With hybrid DFT (HSE06), we obtain for AlB3P4 (P-43m) a theoretical bandgap of 1.81 eV.
Calculations on W_Se^0 (site 3 of 3) in WMoSe3Te (P3m1) (24-atom cell, from the pure elements) with PET-MAD-S 1.6 (machine-learned potential) (remark: doubtful: it includes the strain energy of another functional's geometry) yield a ΔEf of 5.41 eV.
Calculations on V_Ge^0 (5-fold site) in a sheet of Ge2PBr (under +2% of biaxial strain in its plane, 32-atom cell) with DFT (PBE) (remark: doubtful) yield a VBM depth below vacuum of 5.36 eV.
Calculations on Hf2Zr6C3N5 (C2) with PBE+rVV10L yield a mean density of states in a window of roughly ±0.4 eV centred on EF of 0.256 states/eV per atom.
With DFT (r2SCAN), we obtain for the (101) surface plane of phi-AgIn2 (11.1 Å film) (remark: doubtful: it includes the strain energy of another functional's geometry) a surface energy σ of 0.54 J/m2.
Calculations on the (10-10) surface plane of wurtzite CdS (7.1 Å film) with DFT (r2SCAN) yield an electron affinity χ of 4.17 eV. Experimentally, CdS (P63mc) has an electron affinity of 4.5 eV (approximate value).
Calculations on the (11-20) surface of wurtzite AlAs (P63mc) (4.0 Å film) with PBE0@PBE yield a theoretical minimum direct band gap of 3.516 eV. Experiment gives bulk AlAs (zincblende, F-43m) a smallest direct gap of 3.14 eV (300 K, transmission).
With PBE+D3(BJ), we obtain for a sheet of NiPS3 (C2/m) (1 layer) (remark: not the ground state) a workfunction of 5.15 eV.
With PET-OMat-S (machine-learned potential), we obtain for Sn3SiS8 (C2) an atomic volume of 28.1 Å³ per atom.
With hybrid DFT (HSE06), we obtain for V_Re^0 in Cs2ReCl6 (Fm-3m) (36-atom cell) (remark: doubtful) a theoretical maximum gap around the Fermi energy of 0.735 eV.
With DFT (PBEsol), we obtain for the (11-20) surface plane of WN (P63mc) (4.3 Å film) a mean density of states in a window of roughly ±0.2 eV centred on EF of 0.302 states/eV per atom.
Calculations on the (11-20) surface plane of MgCd2PAs (P3m1) (8.4 Å film) with DFT (LDA) (remark: doubtful: the gap is so narrow that the bands may be crossed or inverted) yield a theoretical minimum direct band gap of 0.063 eV.
Calculations on Al4AsP3 (P-43m) with DFT (PBEsol) yield a hardness (Vickers, empirical estimate) of 6.662 GPa, a longitudinal sound velocity vl (polycrystalline) of 7.224 km s⁻¹, a polycrystalline transverse sound velocity of 4.028 km s⁻¹ and a θD^el of 483.6 K.
With PBE0@PBE, we obtain for a 2D form of CdSnS2 (R3m) (3 layers) a theoretical minimum direct band gap of 2.070 eV.
Calculations on the (100) surface plane of ε-Ti2N (P42/mnm) (5.0 Å film) with DFT (PBE) yield a mean density of states in a window of roughly ±0.2 eV centred on EF of 1.526 states/eV per atom.
With PBE+U, we obtain for Ba3Zr2SnO9 (Cmmm) (remark: doubtful) a harmonic average of the effective mass of holes over crystal directions of 1.176 m0.
Calculations on the (10-10) surface of 6H-ZnS (P63mc) (4.3 Å film) with DFT (PBEsol) yield an electron affinity χ of 4.06 eV. Experimentally, ZnS (phase not stated) has an electron affinity of 3.82 eV (300 K).
Calculations on Li2BrCl (P4/mmm) with DFT (r2SCAN) yield a theoretical bandgap of 6.45 eV.
With SevenNet-0 (machine-learned potential), we obtain for the (010) surface plane of InTe (C2/m) (4.4 Å film) a surface energy σ of -0.01 J/m2.
With revPBE, we obtain for a (11-20)-oriented film of YAlO3 (about 11 Å thick) an electron affinity χ of 2.23 eV.
With DFT (PBEsol), we obtain for PtCdAl4 (C2/m) an atomic volume of 18.6 Å³ per atom.
Calculations on a neutral C-on-N antisite in TiHfCN (R3m) (28-atom cell, from the pure elements) with PET-OMat-S (machine-learned potential) yield a ΔEf of 1.73 eV.
Calculations on a (001) film of LiTiO2 (about 8 Å thick) with DFT (PBEsol) yield an a of 4.028 angstrom, a b lattice parameter of 4.028 angstrom, a mean nearest-neighbour (NN) spacing of 2.000 angstrom and a thickness t measured between outermost atomic centres of 6.384 angstrom.
With DFT (PBE), we obtain for a neutral Mn vacancy in HgMnO3 (Pm-3m) (40-atom cell) (remark: doubtful) a mean density of states in a window of roughly ±0.4 eV centred on EF of 0.548 states/eV per atom and a spin polarization near the Fermi level of 60.49 %.